DFT results

Cl/InAs(110) (single adatom, bare surface) by transition-state theory on PBEsol with r2SCAN+rVV10's prefactor (remark: the same calculation in r2SCAN+rVV10 missed its lab check on barriers) => per-path rate constant for hopping in the direction with the second-lowest barrier at 25 °C 0.15 s⁻¹, per-path rate constant for hopping in the direction with the second-lowest barrier at 100 °C 73 s⁻¹, per-path rate constant for hopping in the direction with the second-lowest barrier at 250 °C 83000 s⁻¹, per-path rate constant for hopping in the direction with the second-lowest barrier at 400 °C 4.1e+06 s⁻¹